First-principles data

crystal, symmetry, case, functional, LTC in the direction of easiest heat flow at 300 K from the phonon Boltzmann equation at the r2SCAN level [W m⁻¹ K⁻¹], "isotopically pure average lattice thermal conductivity at 300 K (r2SCAN, BTE) [W m⁻¹ K⁻¹]", r2SCAN BTE 4ph share of heat-carrying phonon scattering at T = 300 K [%], "phonon mean-free-path at a normalised accumulated thermal conductivity of 0.5 at 300 K (Peierls–Boltzmann equation, r²SCAN) [nm]", κ_lat along the a axis at 300 K from the phonon Boltzmann equation in r2SCAN [W m⁻¹ K⁻¹], "κL along b at 300 K (r2SCAN, phonon BTE) [W m⁻¹ K⁻¹]"
Ga3ZnON3, P3m1, "temperature: 300, grain: 20", DFT (r2SCAN), 87.61, 85.50, 5.7, 379.0, 87.61, 87.61